At the rev-vdW-DF2 level, H-adatom-decorated Ti_W in isolated 1L 2H-WSe2 (remark: the same atoms are lower as another defect; not checked against measurements) shows a formation energy when neutral (from hcp Ti, H2 gas and bcc W) of -0.17 eV.